DFT results

| Crystal | Space group | Case | Theory | Remark | Result |
|---|---|---|---|---|---|
| monoclinic ZrO2 | P21/c | interstitial Ru | r2SCAN with HSE06 band edges | further charges may be stable | no-phonon line energy for hole trapping by the defect in charge state +1 2.72 eV; structural relaxation energy after a defect of charge +1 captures a hole 1.38 eV; mean phonon energy Eph for capture of a hole by the +1 charge state 42 meV; crossing-point barrier for nonradiative multiphonon hole capture by the center in charge state +1 0.32 eV; Eem (radiative h⁺ capture, initial charge +1) 1.34 eV; emission linewidth at 300 K for hole capture by the +1 charge state 0.69 eV |
| cristobalite-like germanium diselenide | No. 122 | germanium-on-selenium antisite | r2SCAN+rVV10 with HSE06 band edges | further charges may be stable | zero-phonon energy for electron capture at a centre of charge +2 1.53 eV; relaxation energy for electron capture in charge state +2 0.52 eV; avg. phonon energy (e⁻ capture at q = +2) 17 meV; lower-bound estimate of the Huang–Rhys parameter S for electron trapping in charge state +2 31.5; classical barrier for electron capture by multiphonon emission at a center of charge +2 0.49 eV; emission maximum assuming radiative electron capture by a center of charge +2 1.01 eV |